PBEsol on HSE06 geometries run on zinc-blende GaAs in F-43m, Ga on As's site, charge -1, spin 1/2, about C3v symmetry, nucleus: As with 4 Ga at 2.45 to 2.46 Å, 8.09 Å from the atom with the most spin, mean of 3 alike finished: ⁷⁵As NQCC = 2.30 MHz, Voronoi spin population of the atom = 0.016 electrons
r²SCAN on HSE06 geometries run on α-quartz SiO2 in P3221, Al on Si's site next to As on Si's site, charge -1, spin 1/2, about C1 symmetry, nucleus: As with 4 O at 1.69 to 1.85 Å, part of the defect and with the most spin (remark: this charge is never the stable one) finished: ⁷⁵As NQCC = -115 MHz, Voronoi spin population of the atom = 0.398 electrons